DFT results

## Hf(N(CH3)2)3(NH2) adsorbed on Hf/N-terminated HfN(100)
rev-vdW-DF2 results
nearest surface N distance from adsorbate Hf: 2.21 Å
shortest adsorbate-surface Hf-Hf bond length: 3.16 Å
nearest surface Hf distance from adsorbate N: 2.27 Å
d$_{max}$(Hf-N) within the adsorbate: 2.31 Å
d$_{max}$(C-N) within the adsorbate: 1.47 Å
r(Hf–C) within the adsorbate: 2.75 Å